Simulation summary

| compound | method | remark | result |
|---|---|---|---|
| isolated Rh adatom on single-layer MoS₂ | r²SCAN+rVV10 | - | distance to the nearest S atom (at the easiest hop's saddle) 2.22 Å; height above the clean surface's outermost atom (at the easiest hop's saddle) 1.40 Å; Bader charge (at the easiest hop's saddle) 0.32 e; magnitude of its Hirshfeld spin moment (at the easiest hop's saddle) 0.85 μB |
| a single Cu adatom on Co(0001) with a quarter monolayer of S | RPBE | the added element's arrangement is assumed | distance to the nearest S atom (at the easiest hop's saddle) 2.23 Å; height above the clean surface's outermost atom (at the easiest hop's saddle) 0.37 Å; Bader charge (at the easiest hop's saddle) 0.34 e; magnitude of its Hirshfeld spin moment (at the easiest hop's saddle) 0.01 μB |
| a single W adatom on Cu(111) with a quarter monolayer of S | r²SCAN+rVV10 | the added element's arrangement is assumed | distance to the nearest S atom (at its lowest site) 2.24 Å; height above the clean surface's outermost atom (at its lowest site) 0.22 Å; Bader charge (at its lowest site) 1.43 e; magnitude of its Hirshfeld spin moment (at its lowest site) 0.00 μB |
| Si adatom on single-layer 1T-HfS₂ | r²SCAN+rVV10 | may depend on the cell and k-mesh | distance to the nearest S atom (at its lowest site) 2.34 Å; height above the clean surface's outermost atom (at its lowest site) 1.20 Å; Bader charge (at its lowest site) 1.26 e; magnitude of its Hirshfeld spin moment (at its lowest site) 0.02 μB |